Calculated properties

- CaCuOS (Pmmm): SevenNet-0 (machine-learned potential) formation energy from the elements -1.20 eV/atom
- PbSi7C8 (Pm): TPSS (remark: doubtful: it includes the strain energy of another functional's geometry) formation energy from the elements -0.03 eV/atom
- ZrTaSi2 (Pmmn): DFT (PBEsol) formation energy from the elements -0.48 eV/atom
- Ac3Si (P63/mmc): LAK (remark: doubtful: it includes the strain energy of another functional's geometry) formation energy from the elements 0.03 eV/atom
- Ge2Ga2Te5 (P-3m1): rev-vdW-DF2 formation energy from the elements -0.14 eV/atom
- NbMoAl6 (P-6m2): DFT (PBE) formation energy from the elements -0.18 eV/atom
- Sc3AlN4 (R-3m): DFT (PBEsol) formation energy from the elements -1.84 eV/atom
- Ti3Cr2N5 (C2/m): rVV10 (remark: doubtful: it includes the strain energy of another functional's geometry) formation energy from the elements -1.23 eV/atom
- LaFe2P2 (I4/mmm): RPBE (remark: doubtful: it includes the strain energy of another functional's geometry) formation energy from the elements -0.88 eV/atom
- Au2PdSn (Fm-3m): MACE-MPA-0 (machine-learned potential) formation energy from the elements -0.15 eV/atom
- TiCuAl2 (P4/mmm): MACE-MPA-0 (machine-learned potential) formation energy from the elements -0.38 eV/atom
- B5AlN6 (R3): MACE-MPA-0 (machine-learned potential) formation energy from the elements -1.09 eV/atom